According to PBE0-D3(BJ)/SMD//B3LYP-D4, Ge–H bond rupture by H2O attack on the Ge model cluster GeH(GeH₃)₂–H in liquid water (no further explicit waters, etchant at 1 mol/L, direct path with no adduct) (remark: this method missed its lab check; the change with temperature is unreliable; ωB97M-V's barriers for Ge and SiGe are far above those from measured etch rates) has a base-10 logarithm of the per-bond Eyring rate (s⁻¹) in neat water at 80 °C of -18.3 and a base-10 logarithm of the per-bond Eyring rate (s⁻¹) in neat water at 160 °C of -13.3.
According to r2SCAN+rVV10, the band of the Ga-O stretch of OH bonded to Ga (mixed with the motion of the slab's own bonds; 6 modes per cell) on GaAs(110) with 1 ML OH atop surface Ga and 1 ML H atop surface As (one per site) (supercell cross-section 1.4 nm²) has a d_avg of the bonds involved in the stretching mode of 1.822 Å and a longitudinal Cartesian force constant between the bonded atoms of 17.2 eV/Å².
According to DFT-r2SCAN, Cl substituting for Al at the coincidence interface of Al-terminated θ-CuAl2(001) with O-terminated α-quartz SiO2(0001) (substituting for Al 0.1 Å from the interface plane, towards the SiO2, one solute atom per 1.08 nm², matched at 3:5 surface cells, rotated by 15°, SiO2 strained by 3.5% and -0.4%) (remark: not checked against measurements; an idealized interface, with no sites tried inside the SiO2; the partner has distorted; the solute relaxes over 1 Å off that site) has a ΔE_seg from a substitutional site in bulk CuAl₂ (negative = attractive) of -3.03 eV.
According to optB88-vdW//rev-vdW-DF2, BH₃* → BH₂* + H* on Mo(110) precovered with 8.9 Cl/nm² (cell cross-section 1.12 nm^2) (remark: not checked against measurements; the layer rearranges into a higher form than its reference, and a lower one may exist) has a reaction energy for separately adsorbed reactants and products of -0.19 eV.
At the CCSD(T)//PBE0-D3(BJ) level, the gas-phase reaction InMe2(dmp) + NH3 → InMe2(NH2) + NMe2Pr (dmp: 3-dimethylaminopropyl) (remark: not checked against measurements; the barrier from the reactants' complex may be much higher) shows a Δ‡H (one step, 298 K, from separated reactants) of 115.9 kJ/mol.
At the scalar-relativistic CCSD(T) level, a neutral Si atom interacting with a neutral Ba atom in vacuum (lowest state found, referenced to the free atoms) (remark: not checked against measurements) shows a two-body interaction energy at 1.2 Å separation of 75.82 eV, a two-body interaction energy at 1.3 Å separation of 52.11 eV, a two-body interaction energy at 1.4 Å separation of 35.33 eV, a two-body interaction energy at 1.5 Å separation of 23.68 eV, a two-body interaction energy at 1.6 Å separation of 15.69 eV and a two-body interaction energy at 1.8 Å separation of 6.566 eV.
At the scalar-relativistic r2SCAN level, a neutral Rb atom interacting with a neutral Xe atom in vacuum (positive sign corresponds to δ+ on Xe, lowest electronic state obtained) shows a net electric dipole at a pair distance of 1.3 Å of 0.27 D, a net electric dipole at a pair distance of 1.4 Å of 0.94 D, a net electric dipole at a pair distance of 1.5 Å of 0.05 D, a net electric dipole at a pair distance of 1.6 Å of -1.17 D, a net electric dipole at a pair distance of 1.8 Å of -1.69 D and a net electric dipole at a pair distance of 2 Å of -1.06 D.
According to DFT-r2SCAN, GaAs (F-43m) with Mg on 6.25% of the Ga sites (1.4×10²¹ cm⁻³) (periodic array of neutral dopants, at the undoped r2SCAN lattice) has an average linear lattice expansion if the cell were free to relax of 0.311 % and a linear lattice dilation per unit dopant density of 2.27 Å³.
According to CCSD(T)//ωB97X-D3(BJ), gaseous NiHI (name: hydridoiodonickel) (remark: not checked against measurements) has an ionization energy without geometry relaxation of 9.43 eV, an adiabatic ionization energy (rearranged cation) of 7.99 eV and an adiabatic electron affinity (AEA) of 2.79 eV.
According to DFT-r2SCAN, the 54 Zn atoms in a-In-Zn-O (cation ratio In:Zn = 1:3) (melt-quench model no. 1, without defects) (remark: not checked against measurements; a learned potential made the glass) has a mean Zn 1s core-level binding-energy shift in the initial-state approximation for the 48 sites bonded to 4 O, with respect to the mean of all Zn sites of 0.01 eV and a mean Zn 1s core-level binding-energy shift in the initial-state approximation for the 5 sites bonded to 5 O, with respect to the mean of all Zn sites of -0.24 eV.
According to transition-state theory on optB88-vdW//r2SCAN+rVV10 (no better than guessing on published processes), the initial uptake of RuO4 after the inhibitor thiophene (100 Pa; a full layer wherever it stays) on bare TiN(100) versus amorphous SiO2 with 4.1 OH per nm² (precursor at 10 Pa) (remark: r2SCAN+rVV10 missed its lab check on sticking probabilities; first steps on ideal surfaces, not a film's selectivity; one patch of a glass that a learned potential made; the limits are for a further step that takes 1 s or no time; the slab has a lower form; this approach missed its lab check on selectivity) has a lower bound of log10 of the TiN(100)-to-SiO₂ uptake-rate ratio at 150 °C of 10.1, a lower bound of log10 of the TiN(100)-to-SiO₂ uptake-rate ratio at 250 °C of 9.0, a lower bound of log10 of the TiN(100)-to-SiO₂ uptake-rate ratio at 350 °C of 8.2, an upper bound on log10(r_TiN(100)/r_SiO₂) at 150 °C of 22.2, an upper bound on log10(r_TiN(100)/r_SiO₂) at 250 °C of 21.1 and an upper bound on log10(r_TiN(100)/r_SiO₂) at 350 °C of 20.3.
At the transition-state theory on HSE06-D3(BJ)//r2SCAN+rVV10 level, the reaction O-H* + Ru(tmm)(CO)3 → O-Ru(CO)3(tmm·H)* (Ru(tmm)(CO)3 = tricarbonyl(trimethylenemethane)ruthenium) at a full inhibitor layer of trimethoxy(propyl)silane (bound by Si(nPr)(OMe)3 + H* → SiC5H13O2* + CH4O; 2.3 per nm²), less one molecule per cell, on hydroxylated m-ZrO₂(1̄11) slab carrying 4.5 bridging OH per nm² (surface cell area 1.33 nm², p = 10 Pa) (remark: not checked against measurements; from a constrained structure, not a true saddle; the product can fall back, so it assumes a further step that takes 1 s; the true top may be higher; with estimated vibrations) shows a log10 of the net turnover frequency in s⁻¹ at 150 °C, neglecting competing reactions of -10.3, a log10 of the net turnover frequency in s⁻¹ at 250 °C, neglecting competing reactions of -10.2 and a log10 of the net turnover frequency in s⁻¹ at 350 °C, neglecting competing reactions of -10.7.